Computed values

- Pb3SSe2 in #71, (001) slab, 12.8 Å thick: DFT (PBEsol) ionisation energy 4.68 eV
- Li3Ag in #225: WC mean density of states in a window of roughly ±0.4 eV centred on EF 0.366 states/eV per atom
- K2PO3F in #62: DFT (PBEsol) formation energy from the elements -2.48 eV/atom
- NbS2, neutral sulfur vacancy defect (Vac_S) in a sheet, 36-atom simulation cell: DFT (PBEsol) electron work function 5.85 eV
- Nb2W2MoS10 in #8, sheet, N = 2 layers: DFT (LDA) calculated bandgap 0.00 eV
- Lu2Al2GeSi in #44: DFT (PBEsol) formation energy from the elements -0.49 eV/atom
- CsTlI2 in #164, (10-10) slab, 9.0 Å thick: DFT (PBE) γ_surf 0.08 J/m^2
- cubic SrTiO3, neutral titanium vacancy defect (Vac_Ti), 40-atom simulation cell: DFT (PBE) (remark: doubtful: the moment doesn't fit the electron count, so bands are partly filled on this k-mesh) net magnetic moment of the simulation cell (spin only) 3.333 μ_B, largest atomic spin magnetic moment 0.351 μ_B
- MoW2S3Te3, sheet: Stillinger-Weber (force field) (remark: doubtful: the cell and its end members may not have kept one structure) alloy formation energy referenced to the corresponding WSTe and MoSTe sheets -0.008 meV/atom
- Ni3Sn in #59, (100) slab, 4.2 Å thick: DFT (LDA) electron work function 4.90 eV
- α-Ti, (0001) slab, 4.6 Å thick: PET-OMat-S (machine-learned potential) γ_surf 1.63 J/m^2 [measured: Ti (P63/mmc): mean surface energy 1.7 J/m²]
- delafossite LaCuO2 in #166, zinc incorporated on the copper sublattice (Zn_Cu), Zn doping level: 25%: PBEsol+D3(BJ) net magnetic moment of the simulation cell (spin only) 1 μ_B, largest atomic spin magnetic moment 0.117 μ_B